When a Cl atom (bonded to W; accepting an H bond from O; one of 5 alike) of intact adsorbed WCl6 on amorphous HfO2 with 6.7 OH per nm² (coverage 0.84 per nm²) is calculated with HSE06 ΔSCF on r2SCAN+rVV10 geometries (remark: its lab check passed, but had no case like this; one small patch, and a learned potential made the glass; at best metastable, as a reacted form is lower; a bond of the surface opens), the Cl 2p3/2 core ionization energy (relative to the vacuum level of the surface with no adsorbate, calibrated using one experimental peak) is 202.70 eV.